- monoclinic HfO2 (P2_1/c), point defect C_O, on the O site with 3 Hf neighbours at a mean 2.08 Å, net spin 0 μB at charge +2 and 1 μB at charge +1, in a metastable form at charge +2: r2SCAN (remark: one charge is never the lowest (negative U); the spin is unsure; a lower electronic state was found; such values missed their lab check) energy released on relaxing charge state +2 from the equilibrium geometry of charge state +1 to its own 1.17 eV, Huang–Rhys factor on the q = +2 potential energy surface, starting from the q = +1 structure 29, effective vibrational quantum ħΩ at charge +2 along the generalized coordinate Q between charge states +2 and +1 34 meV, energy released on relaxing charge state +1 from the equilibrium geometry of charge state +2 to its own 1.17 eV, Huang–Rhys factor on the q = +1 potential energy surface, starting from the q = +2 structure 31, effective vibrational quantum ħΩ at charge +1 along the generalized coordinate Q between charge states +2 and +1 32 meV